{"compound": "tetragonal zirconium(IV) oxide", "system": "Co_i center, each chemical potential set to the energy per atom of the pure element", "method": "rev-vdW-DF2 with HSE06 band edges", "remark": "a lower state may be missing; not checked against measurements", "formation energy (E_F = E_g/2) [eV]": 2.73, "defect charge state q (E_F at midgap) [e]": 1}
{"compound": "bare RuAl (110) substrate", "system": "surface Al atom (bonded to 6 Ru and 2 Al, and to F of the adsorbate; level with the adsorbate-free surface's top heavy atom; one of 2 alike) beside reacted NF3 (split into N (on Al and Ru) and 3 × F (on Al and Ru)), 1.00 nm⁻² coverage", "method": "PBEsol ΔSCF on r2SCAN+rVV10 geometries", "remark": "its lab check passed, but had no case like this; other products may be lower", "Al 2p3/2 core-level shift with respect to the substrate line [eV]": 0.62}
{"compound": "dinickel silicide", "space_group": "Pnma", "system": "0.2 at% Ni above stoichiometry", "method": "RPBE + dilute-defect thermodynamics", "remark": "the same calculation in r2SCAN missed its lab check on diffusion in compounds", "E_a^eff (V_Ni, a axis, 300 °C), formation + migration [eV]": 2.24, "apparent a-axis diffusion activation energy at 300 °C, Si antisite–vacancy complex mechanism, formation plus migration [eV]": 5.13, "total effective diffusion barrier (formation + migration) for Ni_i along [100] at 300 °C [eV]": 3.01, "total effective diffusion barrier (formation + migration) for Si_i along [100] at 300 °C [eV]": 5.17}
{"compound": "clean Ru(0001) surface", "system": "surface Ru atom (bonded to 9 Ru, and to C of the adsorbate; 0.1 Å above the adsorbate-free surface's top heavy atom; one of 2 alike) beside intact adsorbed W(CO)6, 0.99 nm⁻² coverage", "method": "PBEsol ΔSCF on r2SCAN+rVV10 geometries", "remark": "its lab check passed, but had no case like this; at best metastable, as a reacted form is lower", "Ru 3d5/2 core-level binding energy relative to E_F (calibrated against one experimental peak) [eV]": 279.70, "Ru 3d5/2 core-level shift with respect to the substrate line [eV]": -0.29}
{"compound": "gaseous ZnCl(OPh)⁺", "system": "doublet, cation of: chloro(phenoxo)zinc", "method": "ωB97X-D3(BJ)", "Zn partial atomic charge (Hirshfeld) [e]": 0.71, "Cl partial atomic charge (Hirshfeld) [e]": -0.19, "Hirshfeld charge on the phenoxo ligand [e]": 0.49, "net Hirshfeld spin population at the Zn site": 0.01, "net Hirshfeld spin population at the Cl site": 0.00, "Hirshfeld spin population on the phenoxo ligand": 0.99}
{"compound": "polar orthorhombic ZrO2 (space group 29) with a cation-site Ge fraction of 6.25%", "system": "(111) film, +2% epitaxial strain, one Zr30Ge2O64 SQS supercell", "method": "DFT (r2SCAN)", "remark": "not checked against measurements; the polar phase is strongly distorted", "unit-cell edge length a [Å]": 5.366, "lattice constant b [Å]": 5.087, "c-axis lattice constant [Å]": 5.100}
{"compound": "TiAl2", "space_group": "Cmmm", "system": "Ti content 0.2 at.% above stoichiometry, b axis longer than a", "method": "PBEsol + transition-state theory with r2SCAN vibrations", "remark": "the same calculation in r2SCAN missed its lab check on diffusion in compounds; a lower path may exist", "local Arrhenius slope −k_B ∂ln D/∂(1/T) at 300 °C for net-transport, non-tracer D of whole formula units along c [eV]": 2.56, "log10[D_f.u. (cm² s⁻¹)] for net mass transport, not tracer diffusion, at 100 °C, ∥ c": -38.4, "log10[D_f.u. (cm² s⁻¹)] for net mass transport, not tracer diffusion, at 300 °C, ∥ c": -26.2, "log10[D_f.u. (cm² s⁻¹)] for net mass transport, not tracer diffusion, at 400 °C, ∥ c": -22.9}
{"compound": "Si(100)-(2×1), with one Cl on each dimer atom", "system": "one impact of a neutral 35 eV Ar atom, incident along the normal, aimed at a point 0.1 Å from the highest Si atom, on a line that passes 0.75 Å from Cl 1.9 Å above the top and 0.10 Å from Si at the top, slab at 0 K, depths below the host's highest atom, negative above it", "method": "r2SCAN molecular dynamics", "remark": "one trajectory, not a mean", "distance of the incident particle from the nearest target atom 31.4 fs into the simulation [Å]": 2.32, "distance of the incident particle from the nearest target atom 41.3 fs into the simulation [Å]": 2.17, "distance of the incident particle from the nearest target atom 83.2 fs into the simulation [Å]": 2.60, "distance of the incident particle from the nearest target atom 155.2 fs into the simulation [Å]": 2.84, "distance of the incident particle from the nearest target atom 215.2 fs into the simulation [Å]": 3.13, "distance of the incident particle from the nearest target atom 269 fs into the simulation [Å]": 3.91}